Simulation summary

1. AlPt4Mn3 (P4/mmm): r2SCAN meta-GGA largest local moment 4.06 μ_B, spontaneous magnetization 0.00 T, modulus of the electron spin polarization P(EF) 0.00 %, energy of the lowest non-ferromagnetic order relative to the ferromagnetic state -166 meV per magnetic atom
2. Fe9Ni16Hg4Bi (P4/mmm): r2SCAN meta-GGA (remark: the magnetic order is undecided) largest local moment 3.18 μ_B, spontaneous magnetization 1.03 T, modulus of the electron spin polarization P(EF) 48 %, energy of the lowest non-ferromagnetic order relative to the ferromagnetic state 0.0 meV per magnetic atom